When a (100)-oriented film of NbNaK₂Se₄ (film thickness ~12 Å, plane indexed on the ordered lattice) is calculated with HISS+SOC, the computed smallest direct gap is 2.740 eV. When the (010) surface of Ba₂CN₂Br₂ (C2/m) (film thickness 11.5 Å) is calculated with r2SCAN+SOC, the computed smallest direct gap is 3.514 eV. When the (010) surface of NiPdTe (Pnma) (film thickness 3.7 Å) is calculated with HSE06, the computed smallest direct gap is 0.504 eV. When ordered In₀.₂₅Al₀.₇₅As₀.₇₅Sb₀.₂₅ (P3m1) is calculated with r2SCAN, the computed smallest direct gap is 0.812 eV. We ran HSE06 on the (100) surface of InAlO3 (Pnma) (7.9 Å film) and found that its computed smallest direct gap is 3.248 eV. When La2CoAlO6 (R-3) is calculated with HISS, the computed smallest direct gap is 5.156 eV. When TiHf₂S₂Se₄ (C2/m) is calculated with HSE06+D3, the computed smallest direct gap is 0.988 eV. When InSn₂SbTe₅ (Cmc2₁) is calculated with HSE06, the computed smallest direct gap is 1.338 eV. We ran TASK on the (100) surface of NaLiSeO4 (I-4) (13.2 Å film) and found that its computed smallest direct gap is 6.002 eV. When the (110) surface of chalcopyrite Ga₀.₅Al₀.₅As (film thickness 18.0 Å) is calculated with WC, the computed smallest direct gap is 1.261 eV. When the (010) surface of Cu₂Y₂O₅ (C2/m) (film thickness 5.8 Å) is calculated with MS-B86bl, the computed smallest direct gap is 0.239 eV. When the (001) surface of BaCuBSe3 (C2/m) (7.1 Å film) is calculated with vdW-DF, the computed smallest direct gap is 1.251 eV.